| Formula | Case | Functional | Remark | Change in the ferromagnetic slab's spin moment on coating [μB per molecule] |
|---|---|---|---|---|
| pristine Ni(111) | ordered monolayer of the phosphonic acid C11H25O4P (R-PO(OH)2 → RPO3H* + ½ H2, R = 11-hydroxyundecyl), 3.21 × 10¹⁴ molecules/cm², 1 per cell | r²SCAN+rVV10 on rev-vdW-DF2 geometries | not checked against measurements; uncertain by about 0.2 μB | 0.2 |